First-principles data

Q: What does MACE-MPA-0 (machine-learned potential) give for Sr2RuPbO6 (space group P4/mmm)?
A: The V/N is 14 Å³ per atom.

Q: What does PBE0@PBE give for thallium bismuth sulfide (TlBiS2) (space group R-3m) (under 2 GPa)?
A: The computed minimum direct band gap is 1.197 eV.
When TlBiS2 (R-3m) at ambient pressure is measured, the band gap is 0.4 eV.